Calculations on C at the Σ5 (001) twist grain boundary in bcc W (interstitial, 1.0 solute atoms per nm²) with r2SCAN yield a minimum C-W distance of 2.16 Å, a Bader charge of the C solute of -1.63 e and an additional expansion perpendicular to the boundary plane vs. the clean boundary of 0.02 Å.